r²SCAN on HSE06 geometries run on monoclinic zirconium(IV) oxide, F dopant on an O site paired with F in an interstitial position (F_{O}–F_{i}), charge +1, spin 1/2, on the O site with 3 Zr at a mean 2.09 Å, about C1 symmetry, nucleus: Zr with 7 O at 2.06 to 2.32 Å and 1 F at 2.18 Å, 2.24 Å from the atom with the most spin finished: quadrupolar coupling constant of ⁹¹Zr = -24.7 MHz, integrated spin magnetization in the atom's Voronoi volume = -0.005 electrons